First-principles data

## amorphous ternary oxide containing indium and zinc in a mole ratio of 1 to 1, In atom (bonded to 6 O at 2.10 to 2.39 Å), defect-free quenched configuration #6
r²SCAN results
remark: such values missed their lab check, which had only other elements; a learned potential made the glass; the sign means little, as η is near 1
¹¹⁵In NQCC (C_Q): -173 MHz
EFG asymmetry parameter η: 0.99

## clean monoclinic HfO2(001) slab, surface Hf atom (bonded to 6 O; 0.9 Å below the adsorbate-free surface's top heavy atom) beside reacted SiF4 (split into F3Si (on Hf and O) and F (on Hf)), areal coverage of 0.95 per square nanometer
PBEsol ΔSCF on r²SCAN+rVV10 geometries results
remark: its lab check passed, but had no case like this; the surface is metastable, as it has a lower form; its calibration, in a metal, may not carry over; other products may be lower; less sure for a transition metal in a compound
BE(Hf 4f7/2) relative to E_vac of the surface prior to adsorption (single-line experimental calibration): 21.79 eV

## scission of surface-bound SiCl2SiCl3 into surface-bound SiCl3 and SiCl2 on the Si/Ti termination of Ti5Si3(0001)
optB88-vdW//rev-vdW-DF2 results
remark: not checked against measurements; the program warned about an electronic state
energy change of the surface reaction, each species adsorbed on its own: -2.01 eV

## amorphous SiO2 slab bearing 4.1 OH per square nanometer of surface, band of the bend of CH bonded to two C and Hf (mixed with the C-C stretch of CH bonded to two C and Hf; antisymmetric deformation of CH3 bonded to N; the highest in wavenumber of 6 such; 3 modes per cell) at the reacting site before the step O-H* + (O)2Hf(C5H5)(NMe2)* → (O)3Hf(C5H5)* + HNMe2 (earlier: HfCp(NMe2)3 binds at O-H and loses NMe2 as HNMe2, then the grafted group loses NMe2 as HNMe2 to another O-H), 1.5 nm² supercell
r²SCAN+rVV10 results
remark: one small patch, and a learned potential made the glass
share of the assigned vibration in the band: 47 %

## As-terminated In0.5Ga0.5As(001)/Al2O3 heterostructure, As atom (bonded to 1 Ga at 2.45 Å, 1 Al at 2.66 Å and 1 In at 2.67 Å; 1.6 Å from the defect's centre; 0.7 Å into the In0.5Ga0.5As from the interface) at an As dangling bond (backed by one Al, one Ga and one In) with added F (charge -1; spin moment 1 μB; 0.3 Å into the In0.5Ga0.5As from the interface) in a stack
r²SCAN ΔSCF on HSE06 geometries results
remark: atoms' shifts narrowly missed their lab check; one small model of the interface; the alloy is an ordered stand-in; the mean of any spin-split line; the passivant doesn't stay bonded at the defect; the defect has rebonded away from its first site
E_B(As 3d, with defect) − E_B(As 3d, same atom without defect): -1.52 eV

## atomic H adsorbed on Ru(10-15) precovered with 1.8 dmpd per nm², 1.69 nm² cell, dmpd: 2,4-dimethylpentadienyl
RPBE//rev-vdW-DF2 results
remark: the same calculation in rev-vdW-DF2 missed its lab check on clean surfaces; the clean surface's cell may differ in width
shift in adsorption energy vs. the clean surface (positive if weaker): -0.05 eV

## amorphous In-Ga-Zn oxide (In:Ga:Zn = 1:2:1), O atom (bonded to 2 Ga and 1 Zn at 1.84 to 2.03 Å), defect-free, quenched sample 5
r²SCAN results
remark: such values missed their lab check; a learned potential made the glass
¹⁷O quadrupolar coupling constant C_Q: 5.15 MHz
EFG asymmetry parameter η: 0.55

## theta-alumina, (H_i + N_O) complex, charge 0, at a 3-fold site of O, Cs symmetry, local vibrational mode: the highest of 2, mainly a stretch of N-H
r²SCAN results
harmonic wavenumber ν̃: 3550 cm-1
ω_harm (defect H → D): 2587 cm-1
harmonic vibrational frequency with the defect's ¹⁴N replaced by ¹⁵N: 3543 cm-1

## wurtzite gallium nitride in No. 186, point defect Sc_Ga, charge 0, atom: N with 3 Ga at 1.93 to 1.94 Å and 1 Sc at 2.06 Å, 2.1 Å from the defect
r²SCAN results
ground-state Bader charge of N: -1.67 e
Bader charge difference Δq of N (defective minus pristine crystal): -0.06 e

## transition state 3 in the aqueous-phase Ta–O scission of the Ta2O5 model cluster TaO(OH)2-OTaO(OH)2 by H3PO4, 6 further explicit waters, etchant at 1 mol/L, a path on which the metal first binds the new group; at this point: H transfer
B3LYP-D4/C-PCM results
Ta–O distance to the leaving group: 2.247 Å
magnitude of the unstable-mode frequency: 582 cm-1

## Cl/Ge(001)-(2×1), reaction P(SiH3)3(g) + Cl* → P(SiH3)2* + SiH3Cl(g) (exchange with a surface group; the two bonds swap partners) at a surface Ge atom, surface cell area 2.56 nm²
r²SCAN+rVV10 results
remark: not checked against measurements
energy of the separated products relative to the separated reactants: -0.56 eV
reaction energy to the adsorbed product state, referenced to the separated reactants, before desorption: -0.40 eV

## amorphous phase of In-Ga-Zn-O with 2:3:1 cation stoichiometry, O atom (bonded to 3 In and 1 Zn; 3.80 Å from the defect) at an O vacancy with one H 3.0 Å away (charge -1; as H on metal; the missing O was bonded to 2 Ga and 1 Zn; the metals nearest to the vacant site are Zn at 1.8 Å, In at 2.0 Å, In at 2.5 Å, Ga at 3.3 Å and Ga at 3.5 Å)
HSE06 on r²SCAN geometries results
remark: such values missed their lab check; a learned potential made the glass; metals trap two of the electrons, and in HSE06 such forms are almost never as stable as charge +1; includes a lasting rearrangement of the glass
¹⁷O quadrupolar coupling constant C_Q: 3.62 MHz

## Ge4Se3S in P-1, Er on Ge's site, an ordered alloy, on the 2i site with 1 S + 2 Se neighbours at a mean 2.53 Å
r²SCAN+rVV10 results
erbium Bader net charge at a total defect charge of +1: 1.89 e

## amorphous InGaZnO4, one N2 molecule, at one cell's lowest site, centred 1.25 Å from the nearest atom of the undisturbed glass, closest contact N to In 2.45 Å, at rest
r²SCAN+rVV10 results
remark: a learned potential made the glass; bonds of the glass change
net charge of the molecule from Bader analysis: -0.09 e
intramolecular bond distance: 1.114 Å
largest atomic displacement u_max (glass atoms only): 1.77 Å
glass deformation energy E_def: 0.65 eV
residual E_strain (gas removed): 0.38 eV

## [Zn(C5H7NO4)(H2O)3] dissolved in water, trigonal bipyramidal, singlet, ligand bound by 1 amine N and 1 carboxyl O; ligand, in any protonation state: L-glutamate
ωB97M-V/SMD//B3LYP-D4 with no outer waters results
highest occupied orbital eigenvalue ε_H: -9.786 eV
ε_LUMO (orbital may be diffuse): 0.432 eV
ΔE_solv (continuum model): -363.7 kJ/mol
dipole moment μ: 31.36 D

## the aqueous conversion of [Sn(C2H9N2)(OH)(H2O)3]²⁺ (roughly square pyramidal, singlet, ligand bound by 1 amine N, protonated at amine N) to [Sn(C2H8N2)(H2O)2]²⁺ (seesaw, singlet, ligand bound by 2 amine N), balanced by liquid water; ligand, in any protonation state: ethylenediamine
PBE0-D3(BJ)/SMD//B3LYP-D4 with no outer waters results
remark: not checked against measurements
standard Gibbs energy change at 25 °C: -20.3 kJ/mol

## clean cation-polar (A) InP(111)-2×2 surface, neutral C atom on P's site, surface cell area 1.80 nm²
r²SCAN+rVV10 results
remark: a carrier lies partly on the slab's underside
Bader charge of the C atom (in the second atomic layer (a threefold site)): -1.12 e
C Bader charge (4th atomic layer): -1.37 e
sixth-layer C Bader charge: -1.38 e

## SiBr3 adsorbed on Mo/Si-terminated tetragonal MoSi2(110)
optB88-vdW//rev-vdW-DF2 results
remark: the same calculation in rev-vdW-DF2 missed its lab check
formation energy E_f with respect to gaseous HBr, SiH4 and H2: -4.52 eV

## GaAs(110) passivated with OH on Ga and H on As, one on each top-layer atom, reaction O-H* + SiH3(NiPr2) → O-SiH3* + HNiPr2 (first ligand exchange), surface cell area 1.35 nm²
r²SCAN+rVV10 results
Bader net atomic charge on the reacting O atom, transition state: -1.30 e
Bader net atomic charge on the reacting H atom, transition state: 0.55 e
Bader net atomic charge on the reacting Si atom, transition state: 2.89 e
Bader net atomic charge on the reacting N atom, transition state: -1.42 e

## SiH3Cl at Ni-terminated Ni2Si(100) (δ phase, b < a < c axis convention) precovered by 5.7 Cl per nm², 1.05 nm² surface supercell
r²SCAN+rVV10//rev-vdW-DF2 results
remark: the same calculation in rev-vdW-DF2 missed its lab check on clean surfaces; the layer rearranges into a higher form than its reference, and a lower one may exist; it may split as it lands
shift in adsorption energy vs. the clean surface (positive if weaker): 0.38 eV

## hexagonal lanthanum oxide in No. 164, (H_i + N_O) complex, charge +1, spin 1/2, on the O site with 6 La at a mean 2.73 Å, about C1 symmetry, nucleus: H with 1 N at 1.03 Å and 3 La at 2.47 to 2.52 Å, part of the defect, 1.03 Å from the atom with the most spin
r²SCAN on HSE06 geometries results
remark: this charge is never the stable one
¹H isotropic hyperfine coupling constant: -47.1 MHz
¹H dipolar hyperfine coupling T (A∥ = a_iso + 2T): 25.1 MHz
N↑ − N↓ in the atom's Voronoi cell: 0.051 electrons

## 4H-silicon carbide, complex of a vanadium-on-Si substitution and a Sc-on-Si substitution, ground-state configuration in each charge state
DD-r²SCAN results
remark: not checked against measurements
V_rel (q = +1, E_F = VBM): 11.0 Å^3
charge-state +1 relaxation volume, Fermi level pinned to the conduction band edge: 11.5 Å^3
strain derivative of the defect formation energy, dE_f/dε, for biaxial tension in the (001) plane, q = +1, E_F at the VBM: -379 meV/%
rate of change of the formation energy with uniaxial-stress tensile strain along [100], q = +1, Fermi energy at the valence band edge, lowest value over orientations: -169 meV/%
strain coefficient of the formation energy (tension positive) for uniaxial loading along [100] with free lateral relaxation, most positive over orientations, charge +1, Fermi level at E_V: -137 meV/%

## molybdenum (Mo) in No. 229, ordered alloy with Ti substituting for 1 of 16 Mo atoms, charge-neutral Mo15Ti cell with Pm-3m symmetry, uniaxial tensile loading along [100], all other stress components relaxed to zero
GGA-PBEsol results
remark: not checked against measurements; earlier instabilities weren't tested
ideal tensile strength σ_ideal at the first Cauchy stress maximum: 30.3 GPa
engineering strain corresponding to the ideal tensile strength: 13.8 %

## •Ge≡O3 defect near the GeO2/Ge(110) interface, 2.0 Å into the amorphous GeO2 from interface 2, total charge 0, reaction: Ge• + H2 → Ge-H + H
HSE results
remark: one path at one site in one model; not checked against measurements
initial-state energy on the reaction path, measured from the bare neutral dangling bond and isolated H2: 0.03 eV
transition-state energy relative to the isolated neutral dangling bond and gas-phase H2: 1.20 eV
energy of the reaction-path end point relative to the neutral dangling bond and H2 at infinite separation: 1.14 eV
reaction energy from isolated reactants to isolated products: 1.10 eV

## HF-mediated Cd–Te bond scission in the CdTe model cluster Cd(OH)(H2O)2-TeH in water, microsolvated by 3 extra waters, 1 mol/L etchant, metal binds the entering ligand first
ωB97M-V/C-PCM//B3LYP-D4 results
remark: this method missed its lab check; the metal has fewer neighbors than in many solids, so may react far more easily than its film; the metal may hold too few waters; ωB97M-V's barriers on metals are below measured ones
maximum Gibbs energy rise from the reactants or any minimum to a later transition state at 25 °C: 69.6 kJ/mol
log10 of the reaction rate per bond in 1/s from the Eyring equation at 25 °C with 1 M etchant: 0.6

## HfZrO4 in Pc, Y on Zr's site next to interstitial H, net spin 0 μB at charge 0 and 1 μB at charge -1
HISS + one-dimensional multiphonon theory with HSE06 coupling results
remark: one charge is never the lowest (negative U); from an extrapolated curve; such values missed their lab check badly, and real capture can be far faster
direct multiphonon electron capture cross-section at 300 K, charge state 0: 4e-16 cm²

## H2O2* → OOH* + H* on Ir(111) already carrying 2.9 × 10¹⁴ CH2CHCH2/cm², 1.03 nm² surface supercell
r²SCAN+rVV10//rev-vdW-DF2 results
remark: the same calculation in rev-vdW-DF2 missed its lab check on clean surfaces' barriers; an adsorbed state may be short-lived
E_a,rev (from separately adsorbed products): 0.78 eV

## otherwise H-terminated Si(001)-(2×1) with rebonded SB steps, reaction SiH3Cl(g) → SiH2Cl* + H* (dissociative adsorption) at the two atoms of the upper terrace's last dimer (bare Si and bare Si), surface cell area 4.73 nm²
HSE06-D3(BJ)//r²SCAN+rVV10 with a ωB97M-V cluster correction results
remark: r2SCAN+rVV10 missed its lab check on barriers
E_a (relative to the adsorbed state): 0.32 eV
apparent barrier referenced to separated reactants: -0.06 eV
energy barrier of the reverse step: 2.32 eV
overall activation energy, largest rise from any state to a later one: 0.32 eV

## intermediate in the aqueous cleavage of the Si-O bond of Si(OH)2F-OH by OH⁻, 3 further explicit waters, etchant at 1 mol/L, associative path; at this point: adduct
B3LYP-D4/C-PCM results
Si–O distance to the leaving group: 1.737 Å

## short-circuited ZrN(110)/Hf0.5Zr0.5O2(001)/ZrN(110) capacitor with a ferroelectric Pca2_1 film, ordered alloy, 8 cation layers thick, ZrN (NaCl structure) strained to the film's in-plane lattice, single-domain state, abrupt interfaces, polarization zero at cubic fluorite
r²SCAN+rVV10 results
remark: not checked against measurements
average out-of-plane polar cation–anion displacement in the bulk: 0.29 Å

## Sc in place of one Si atom 2.1 Å below the Ru/Si-terminated CsCl-type RuSi(110) surface
BEEF-vdW on rescaled rev-vdW-DF2 geometries results
remark: the same calculation in rev-vdW-DF2 missed its lab check on pure metals
formation energy of substitutional Sc on the Si site (referenced to the elemental solids): -0.69 eV
segregation energy relative to the equivalent site 4.2 Å below the surface (negative if this site is favored): 0.09 eV

## amorphous ternary oxide containing gallium and zinc in a mole ratio of 1 to 2, Zn atom (neighbours O at 1.95, 1.97, 1.97, 2.12 and 2.37 Å; nearest metal Zn at 2.69 Å; 4.79 Å from the defect) at an O vacancy holding one H (charge 0; as H on metal; the missing O was bonded to 1 Ga and 2 Zn; nearest metals Zn at 1.2 Å, Ga at 1.7 Å, Zn at 2.5 Å, Zn at 3.3 Å and Ga at 3.4 Å)
HSE06 on r²SCAN geometries results
remark: not checked against measurements; a learned potential made the glass; it may ionize in a larger cell; the isotropic part lacks core polarization; this form is never the stable one in HSE06
Fermi contact term a_iso for ⁶⁷Zn: 15.9 MHz
smallest-magnitude ⁶⁷Zn A-tensor principal component: 14.9 MHz
intermediate-magnitude principal value of the ⁶⁷Zn hyperfine tensor: 15.1 MHz
largest-magnitude ⁶⁷Zn A-tensor principal component: 17.6 MHz